| Compound | Case | Method | Remark | Effective coordination number averaged over La sites | ⟨d_bond⟩ of La [Å] | Mean La Bader charge [e] | Shortest d(La–H) [Å] | Mean Δ(bond vector) far from dopants [Å] |
|---|---|---|---|---|---|---|---|---|
| M-phase (P21/c) Hf₀.₅Zr₀.₅O₂ (001) film with 6 layers of metal ions and vacuum on both sides | Hf and Zr in alternate planes, 2×1 cell, bare, doped with 1 La for Hf and 1 interstitial H per 53 Å² cell, dopants in the outermost cation layer at the face with the lower vacuum level before doping | r²SCAN+rVV10 | not checked against measurements | 5.7 | 2.447 | 2.22 | 2.98 | 0.03 |